Simulation summary

1. Ga3AlAs3Sb in Cm: mBJ calculated band gap 1.18 eV
2. Gd2Ge3N4O3 in P-421m: PBE+U magnetic moment per atom 1.17 μ_B/atom
3. rock salt ZnO in Fm-3m, (110) in-plane biaxial strain of -3%, no out-of-plane cell relaxation: GW (G₀W₀@PBE) calculated min. direct gap 3.443 eV [lab value: unstrained ZnO (P63mc): band gap = 3.2 eV (bulk)]
4. HgSnS2 in P-6m2: rev-vdW-DF2 V/N 31.9 Å³/atom